Calculated properties

Within r²SCAN shifted to the HSE06 gap, Bi3Mg2Sb3O14 [R-3m] is found to have a photon energy at which the direct absorption coefficient reaches 1 μm⁻¹ of 4.62 eV, a calculated energy difference ΔE (absorption onset minus band gap) of 0.58 eV, a photon energy at which the direct absorption coefficient reaches 10 μm⁻¹ of 4.82 eV, a direct absorption coefficient at 589 nm of 0.00 per μm and a photovoltaic efficiency limit of a 0.5 μm film from direct optical transitions of 0.0 %.

Within r²SCAN+U+rVV10, Fe2O(CO3)2 [C2/c] is found to have a density-of-states mass of conduction electrons of 21 m₀, a conduction-band effective DOS at 300 K of 2.5e+21 cm⁻³, an energy offset of the next same-spin conduction band of 0.00 eV, an effective mass (holes) of 6.7 m₀, a hole DOS effective mass of 13 m₀ and a valence-band effective DOS at 300 K of 1.2e+21 cm⁻³.

the calcium aluminum titanium oxide CaAl₂TiO₆ [C2/c] was studied in r²SCAN, where its energy above the convex hull equals 93 meV/atom, its energy of cohesion equals 6.38 eV atom⁻¹ and its mass density equals 3.17 g/cc.

Within HSE, the palladium copper germanide PdCu₆Ge₂ [Immm] is found to have a calculated band gap of 0.00 eV.

intermetallic Sr₃Zn₉Ga₂ [Immm] was studied in r²SCAN, where its reflectance at 450 nm equals 67 %, its reflectance at 550 nm equals 68 %, its reflectance at 633 nm equals 67 % and its reflectance at 650 nm equals 67 %.

Sr2PtSb2 [C2/m] was studied in r²SCAN+rVV10, where its Re(ε) at 633 nm equals 6.4 and its ε″(633 nm) equals 9.9.

C₁₉H₁₅ClN₄O [Cc] was studied in r²SCAN+rVV10, where its average electron effective mass equals 5.60 m₀.

the thallium bismuth plutonium sulfide Tl₃Bi₂PuS₆ [C2/m] was studied in r²SCAN+rVV10, where its number of electrons in occupied 6d states per Pu atom equals 2.0, its number of electrons in occupied 5f states per Pu atom equals 5.3, its barycentre of the filled part of the Pu 5f band referenced to the valence band edge Ev equals -0.55 eV, its number of electrons in occupied 3p states per S atom equals 4.6 and its barycentre of the filled part of the S 3p band referenced to the valence band edge Ev equals -2.89 eV.